We ran DFT-PBEsol on Zn substituting for Mg in MgYRh [Pnma] (1 in 8) and found that its substitution energy is -0.22 eV.